| formula | symmetry | case | functional | remark | result |
|---|---|---|---|---|---|
| AlSnS₂ | R-3m | neutral Al-on-Sn antisite (AlSn), calculated in a cell of 28 atoms | mTASK | - | density of states within about 0.4 eV of the Fermi energy 0.122 states/eV per atom |
| Mn₂FePd₃Ni₆ | Amm2 | neutral Mn-on-Pd antisite (MnPd) (next to 2 Fe, 2 Mn, 6 Ni and 2 Pd), calculated in a cell of 24 atoms | r2SCAN+rVV10 | - | density of states within about 0.4 eV of the Fermi energy 0.509 states/eV per atom; spin polarisation near the Fermi level -40.39 %; net magnetic moment of the simulation cell (spin only) 35.36 Bohr magnetons; highest spin moment of any atom 3.864 Bohr magnetons |
| In₆Al₂N₅P₃ | Cm | neutral In-site vacancy (VIn) (site 6 of 6), calculated in a cell of 32 atoms | LDA | - | density of states within about 0.4 eV of the Fermi energy 0.343 states/eV per atom |
| ZrTaCo₄ | F-43m | Ir-for-Co substitution (IrCo), substitution level 1/16 | r2SCAN+rVV10 | - | density of states within about 0.4 eV of the Fermi energy 1.034 states/eV per atom; spin polarisation near the Fermi level -0.59 %; net magnetic moment of the simulation cell (spin only) 19.68 Bohr magnetons; highest spin moment of any atom 1.496 Bohr magnetons |
| Sr7Ag3 | P63mc | Au substituting for Ag, 1 in 12 | r2SCAN | - | density of states within about 0.4 eV of the Fermi energy 0.830 states/eV per atom |
| AuSbTe₂ | Cmmm | neutral Te-on-Sb antisite (TeSb), calculated in a cell of 32 atoms | r2SCAN | - | density of states within about 0.4 eV of the Fermi energy 0.459 states/eV per atom |
| VW₃O₈ | Immm | - | HSE06 | - | density of states within about 0.4 eV of the Fermi energy 0.093 states/eV per atom; spin polarisation near the Fermi level -56.03 %; highest spin moment of any atom 1.797 Bohr magnetons |
| Nb₃Fe₇CoAl | P3m1 | - | HSE12s | not the ground state | density of states within about 0.4 eV of the Fermi energy 0.434 states/eV per atom; spin polarisation near the Fermi level 16.27 %; highest spin moment of any atom 3.270 Bohr magnetons |
| Mg₄Ag₄Zn₇Ga | C2 | far configuration | PBEsol | - | density of states within about 0.4 eV of the Fermi energy 0.290 states/eV per atom |
| UNi4Zn | F-43m | Lu substituting for U, 1 in 4 | HSE06 | - | density of states within about 0.4 eV of the Fermi energy 0.609 states/eV per atom |
| Mg₂Pd₅P₂ | P4/mmm | Ag-for-Pd substitution (AgPd) (14-fold site), substitution level 1/20 | r2SCAN-L | - | density of states within about 0.4 eV of the Fermi energy 0.235 states/eV per atom |
| Sr₂Au₄ZnAl₃ | P-4m2 | Ag-for-Au substitution (AgAu) (site 2 of 3), 12.5% Ag substitution | PBEsol | - | density of states within about 0.4 eV of the Fermi energy 0.517 states/eV per atom |